Si₃GeSn₂ in Imm2, orthorhombic
functional: r2SCAN
formation energy: 0.13 eV per atom

Rh₅Re₃ in Pmm2, orthorhombic
functional: MACE-MPA-0 (machine-learned potential)
formation energy: -0.10 eV per atom

Nb₂LiNaS₆ in R32, rhombohedral
functional: vdW-DF-C09
remark: doubtful: it includes the strain energy of another functional's geometry
formation energy: -1.12 eV per atom

HgMgAg₂As₂S₆ in P1, triclinic
functional: r2SCAN
formation energy: -0.42 eV per atom